First-principles data

DD-PBE0 on HSE06 geometries predicts that C on Si's site next to interstitial C in diamond cubic Si (Fd-3m) (charge 0, spin 1, about D2d symmetry, nucleus: Si with 1 C at 1.90 Å and 3 Si at 2.35 to 2.43 Å, 1.9 Å from the atom with the most spin, mean of 4 alike) has an integrated spin magnetization in the atom's Voronoi volume of 0.055 electrons.